First-principles data

gallium telluride (space group C2/m)
functional: r2SCAN+SOC
valence-band spin-splitting energy: 0.00 meV
valence-band linear Rashba/Dresselhaus spin-splitting coefficient: 0.00 eV Å
conduction band spin-splitting energy: 0.00 meV
coefficient α of the linear-in-k spin splitting in the conduction band: 0.00 eV Å

AgCu2PS4 (space group Pmn21)
functional: r2SCAN+SOC
valence-band spin-splitting energy: 0.00 meV
conduction band spin-splitting energy: 0.00 meV

Sr4Mg3Al5 (space group P63/mmc)
functional: r²SCAN
Fermi-level density of states: 0.42 per eV per atom

C10H10CrO5S (space group P-1)
functional: r2SCAN+rVV10
magnitude of the S quadrupole coupling constant: 26.0 MHz
highest-frequency S NQR line: 13.1 MHz

Cs4KHg3F12 (space group Im-3m)
functional: HSE06
highest Hg on-site moment magnitude within atom-centered spheres: 0.12 μ_B

KPrP4O12 (space group C2/c)
functional: r2SCAN shifted to the HSE06 gap
remark: 4f levels left out
threshold energy for direct absorption of 1 per micrometer: 7.92 eV
calculated onset energy in excess of the band gap Eg: 0.51 eV
threshold energy for direct absorption of 10 per micrometer: 8.56 eV
direct contribution to the absorption coefficient at 589 nm: 0.00 per μm
maximum theoretical PV efficiency for a 0.5-micrometer-thick absorber (direct absorption only): 0.0 %

CrCu3Au12 (space group P4/mmm)
functional: r²SCAN
nearest-neighbour Cu–Au distance: 2.82 angstrom
shortest Au–Au bond length: 2.83 angstrom
nearest-neighbour Cr–Au distance: 2.86 angstrom

Cd3MnBr8 (space group R-3m)
functional: r2SCAN+U+rVV10
net magnetization: 0.00 Bohr magnetons per atom

luzonite-type In0.25Ga0.75P
functional: r²SCAN
5s orbital population per In atom (occupied states): 1.0
occupied In 5s band center relative to the valence band maximum: -6.08 eV
5p orbital population per In atom (occupied states): 1.7
4s orbital population per Ga atom (occupied states): 1.0
occupied Ga 4s band center relative to the valence band maximum: -7.16 eV
4p orbital population per Ga atom (occupied states): 1.8

RuO2F (space group Pnna)
functional: r²SCAN
magnetic transition temperature from mean-field theory (MFT): 1130 K
Weiss constant θ: -940 K
spin-wave bandwidth: 291 meV
maximum spin-wave velocity: 120 km/s
lowest magnon propagation speed: 14 km/s

Ca2TiO4 (space group Fddd)
functional: r²SCAN
∂Eg/∂p: 17.4 meV/GPa
calculated derivative of the band gap with respect to ln V: -1.65 eV
calculated hydrostatic deformation potential of the lowest direct gap (dE/d ln V): -1.27 eV
bulk modulus (K): 94.7 GPa

Zr2CoPt9 (space group P4/mmm)
functional: r²SCAN
D(EF) with spin-orbit interaction: 0.59 per eV per atom
binding energy per atom relative to free atoms (SOC included): 5.93 eV per atom

Ca2Ga3Ge (space group Cm)
functional: r²SCAN
4s orbital population per Ga atom (occupied states): 1.2
barycentre of the filled part of the Ga 4s band referenced to the Fermi energy: -6.52 eV
4p orbital population per Ga atom (occupied states): 2.4
barycentre of the filled part of the Ga 4p band referenced to the Fermi energy: -3.14 eV
4s orbital population per Ge atom (occupied states): 1.5
barycentre of the filled part of the Ge 4s band referenced to the Fermi energy: -8.61 eV

CaCoIn4 (space group Cmcm)
functional: r²SCAN
cell volume per atom: 22.8 Å³/atom

CaYIrPd (space group F-43m)
functional: r²SCAN
C11: 139 GPa
C12: 77.8 GPa
C44: 40.1 GPa

Ge2BrF4 (space group C2)
functional: r2SCAN+rVV10
energy above hull (E_hull): 53 meV atom⁻¹
E_coh: 3.85 eV per atom
density: 3.91 g cm⁻³

Bi5Nb2O12 (space group C2/m)
functional: HSE06
calculated minimum direct band gap: 1.75 eV

Rb2CdPu3O12 (space group P-1)
functional: r2SCAN+U
spin splitting between the valence band edges: 0.45 eV
energy of the other spin channel's band edge above the conduction band minimum: 0.15 eV

Sc2Ir5B4 (space group Fmmm)
functional: r²SCAN
bare Drude plasma energy: 3.40 eV
minimum Drude plasma frequency over polarization directions: 2.99 eV
lowest volume plasmon energy Ep: 16.14 eV
solar absorptivity of the opaque material: 50 %
visible light transmittance of a 10 nm film: 20 %
width of the hyperbolic region: 0.00 eV

Ti3Nb2Ge4 (space group Pnma)
functional: r²SCAN
Fermi-level density of states: 0.28 per eV per atom

Ru3B (space group Cmcm), 99Ru Mössbauer spectroscopy
functional: r²SCAN
average isomer shift relative to Ru metal: -0.16 mm/s

BaYSi2 (space group Cmcm)
functional: r²SCAN
partial DOS of Ba 5d states at EF per eV and Ba atom: 0.19
partial DOS of Y 4d states at EF per eV and Y atom: 0.19
partial DOS of Si 3p states at EF per eV and Si atom: 0.052

SrAg3Sb2 (space group C2/m)
functional: HSE06
calculated Eg: 0.00 eV

ZrGaSn (space group Cmcm)
functional: r²SCAN
bare Drude plasma energy: 4.68 eV
minimum Drude plasma frequency over polarization directions: 3.89 eV
lowest volume plasmon energy Ep: 15.45 eV
solar absorptivity of the opaque material: 44 %
visible light transmittance of a 10 nm film: 18 %
width of the hyperbolic region: 0.00 eV

TiPd9Zn2 (space group P4/mmm)
functional: r²SCAN
E_f: -0.45 eV per atom

MgGeF6·6H2O (space group P21/c)
functional: r2SCAN+rVV10
4s orbital population per Ge atom (occupied states): 0.5
occupied Ge 4s band center relative to the valence band maximum: -7.77 eV
4p orbital population per Ge atom (occupied states): 0.7
occupied Ge 4p band center relative to the valence band maximum: -4.76 eV
2p orbital population per O atom (occupied states): 5.1
occupied O 2p band center relative to the valence band maximum: -2.75 eV

C15H12N6OPbS2 (space group P-1)
functional: r2SCAN+rVV10
bulk-to-shear modulus ratio: 3.00
longitudinal sound velocity vL: 3.11 km/s
shear wave velocity: 1.49 km/s
average speed of sound: 1.68 km/s
Debye characteristic temperature: 221 K
theoretical minimum κL: 0.66 W m⁻¹ K⁻¹

Cu3V4Se8 (space group Cm)
functional: r²SCAN
μ0M: 0.28 T
spin polarization of the density of states at the Fermi level: 68 %

Sr3Mg2In7 (space group R-3m)
functional: r²SCAN
average Bader volume of Sr: 22.4 Å3
average Bader volume of Mg: 9.4 Å3
average Bader volume of In: 35.5 Å3

Pd8PtTe2 (space group C2/m)
functional: r²SCAN
electric field gradient Vzz at Te: -5.63 ×10²¹ V/m²
quadrupole asymmetry parameter for tellurium: 0.79

CaPd7 (space group Fm-3m)
functional: r²SCAN
average Bader volume of Ca: 10.7 Å3
average Bader volume of Pd: 16.5 Å3

HfTaFe4 (space group F-43m)
functional: r²SCAN
Fermi-level density of states: 0.57 per eV per atom